{"formula": "α-cristobalite SiO2(101) surface with 4.9 single silanol groups/nm²", "case": "reaction Ge-O-H* + GaMe3 → Ge-O-GaMe2* + CH4 (next cycle's ligand exchange; following O-H* + GeCl4 → O-GeCl3* + HCl and then O-GeCl3* + H2O → O-GeCl2(OH)* + HCl and then O-GeCl2(OH)* + H2O → O-GeCl(OH)2* + HCl and then O-GeCl(OH)2* + H2O → O-Ge(OH)3* + HCl; the grafted Ge is bonded to one O of the surface), simulation cell of area 1.63 nm²", "xc": "transition-state theory on HSE06-D3(BJ)//r²SCAN+rVV10 with a ωB97M-V cluster correction", "remark": "r2SCAN+rVV10 missed its lab check on barriers", "log10 of the pseudo-first-order rate constant (s⁻¹) for reaction of a free site with the gas at 1 Torr and 100 °C": -0.4, "log10 of the pseudo-first-order rate constant (s⁻¹) for reaction of a free site with the gas at 1 Torr and 200 °C": -0.4, "log10 of the pseudo-first-order rate constant (s⁻¹) for reaction of a free site with the gas at 1 Torr and 300 °C": -0.3, "log10 of the pseudo-first-order rate constant (s⁻¹) for reaction of a free site with the gas at 1 Torr and 400 °C": -0.2, "log10 of the rate constant (s⁻¹) for reaction from the adsorbed state at 100 °C": 1.5, "log10 of the rate constant (s⁻¹) for reaction from the adsorbed state at 200 °C": 3.8}